- RhIn3 (Pnma): PET-OMat-S (machine-learned potential) ΔE$_{f}$ -0.28 eV per atom
- (110) tetragonal tantalum ruthenium silicide TaRu$_{5}$Si$_{4}$ surface (P4/mmm, no. 123), film 4.1 angstroms in thickness: HISS mean density of states in a window of roughly ±0.2 eV centred on E$_{F}$ 0.492 states/eV per atom